[r2SCAN+rVV10] W3MoSe4S4 (P3m1): hole effective mass in the ab plane = 0.67 m₀, c-axis hole mass mh,c = 2.4 m₀
[r2SCAN+U] FeSr2F7 (P21/c): hole effective mass at 6° from the normal to the ab plane = 32 m₀
[r2SCAN+U] Cr2SrBa2O8 (P1): effective hole mass along a direction 16 degrees from the crystallographic b axis = 5.2 m₀, hole effective mass at 16° from the normal to the bc plane = 12 m₀, hole effective mass at 11° from the normal to the ab plane = 20 m₀
[r2SCAN+rVV10] C6H2N6O2 (P21/c): effective mass of holes at an angle of 24° to [101] = 3.1 m₀, mh* along b = 17 m₀, effective mass of holes at an angle of 4° to [10−1] = 28 m₀